At the HSE06 level, the fluorine-hydrogen pair (F_i–H_i) in c-diindium trioxide (charge +1, spin 1/2, about C1 symmetry, nucleus: In with 5 O at 2.10 to 2.21 Å and 1 F at 2.14 Å, 4.38 Å from the atom with the most spin) (remark: the defect's images may have set the spin's place; the isotropic part lacks core polarization) shows an isotropic hyperfine coupling constant a_iso for ¹¹⁵In of -144 MHz and a ¹¹⁵In dipolar hyperfine coupling T (A∥ = A_iso + 2T) of 4.98 MHz.

At the PBEsol on HSE06 geometries level, the nitrogen-vacancy pair (NO–VO) in indium gallium zinc oxide (InGaZnO4) in P2/m (Ga and Zn ordered in rows, charge 0, spin 1/2, on the O site with 2 Ga and 2 Zn at a mean 1.99 Å and the O site with 2 Ga and 2 Zn at a mean 2.03 Å, about C1 symmetry, nucleus: In with 6 O at 2.15 to 2.23 Å, 3.64 Å from the atom with the most spin) (remark: this charge is never the stable one; the isotropic part lacks core polarization) shows an isotropic hyperfine coupling constant a_iso for ¹¹⁵In of 125 MHz and a ¹¹⁵In dipolar hyperfine coupling T (A∥ = A_iso + 2T) of 1.87 MHz.